{"formula": "alpha-quartz SiO₂", "case": "interstitial Ir atom (Irᵢ), charge 0, spin 1/2, about C1 symmetry, nucleus: Ir with 2 O at 1.97 to 2.11 Å and 1 Si at 2.25 Å, part of the defect and with the most spin", "xc": "PBEsol on HSE06 geometries", "remark": "transition-metal guests' couplings missed their lab check; the orbital term is left out, and may be large; the isotropic part lacks core polarization", "anisotropic ¹⁹³Ir hyperfine constant b (A∥ = a + 2b) [MHz]": -16.1}